Computed values

Formula & Case & Functional & Remark & Result \\
\hline
unsupported 8-cation-layer (111) slab cleaved from ferroelectric o-ZrO$_2$ (Pca21) & polar axis c, bare & LDA on r2SCAN+rVV10 geometries & not checked against measurements & relative energy of the parent bulk polymorph, referenced to bulk monoclinic P21/c 40.1 meV per cation; vacuum-level shift on going from the negatively to the positively polarised face -2.33 eV \\
substrate-free HfO$_2$ film 8 cation layers thick, cut parallel to the (112) plane of the tetragonal P42/nmc crystal & indexed on a 3.6 × 3.6 × 5.2 Å cell, with 1 × (O replaced by 2 Cl) on each face per 36 Å² cell & r2SCAN+rVV10 & not checked against measurements & relative energy of the parent bulk polymorph, referenced to bulk monoclinic P21/c 127.8 meV per cation \\
unsupported 6-cation-layer (001) slab cleaved from ferroelectric o-Hf$_{0.5}$Zr$_{0.5}$O$_2$ (Pca21) & polar axis c, Hf and Zr in alternate planes, with 1 × (O replaced by NH) on each face per 26 Å² cell, faces named by its polarization as cut & HSE06 on r2SCAN+rVV10 geometries & not checked against measurements & relative energy of the parent bulk polymorph, referenced to bulk monoclinic P21/c 67.1 meV per cation \\